Simulation summary

When orthorhombic TiCu4Al (Cmmm, no. 65) is calculated with DFT (r2SCAN), the formation energy is -0.22 eV per atom.

When tetragonal Co2NiAl (I-4m2, no. 119) is calculated with DFT-PBEsol, the lattice constant a is 3.625 Å, the lattice constant c is 6.648 Å, the density is 7.737 g/cm³, the mean distance to the nearest neighbour is 2.459 Å and the shortest distance between two atoms is 2.459 Å.

We ran DD-RSH-CAM on a Pd atom occupying an Al lattice site (Pd_Al) (4-fold site) in brownmillerite dicalcium aluminate (1 out of 8) and found that its theoretical gap between filled and empty levels is 3.654 eV, its net spin moment of the cell is 1 μB and its largest spin moment on one atom is 0.582 μB.

We ran r2SCAN+SOC on a neutral Cu vacancy in Nb2CuSn (P4/mmm) (32-atom cell, from the pure elements) (remark: doubtful: it includes the strain energy of another functional's geometry) and found that its formation energy is 1.71 eV.

We ran hybrid DFT (HSE06) on the (101) surface of tetragonal Zr4PdAg (P4/mmm, no. 123) (film thickness 12.6 Å) (remark: doubtful: it includes the strain energy of another functional's geometry) and found that its surface energy is 1.99 J/m².

We ran hybrid DFT (HSE06) on a Sr atom occupying a Mg lattice site (Sr_Mg) in wurtzite magnesium telluride (1 out of 24) (remark: doubtful: it includes the strain energy of another functional's geometry) and found that its substitution energy is -0.93 eV.

We ran r2SCAN+SOC on tetragonal Ta3Au2 (I4/mmm, no. 139) and found that its density of states within about 0.2 eV of the Fermi level is 0.588 states/eV per atom.

When monoclinic Sc2AgGa2 (C2/m, no. 12) is calculated with hybrid DFT (HSE06), the theoretical band gap is 0.00 eV.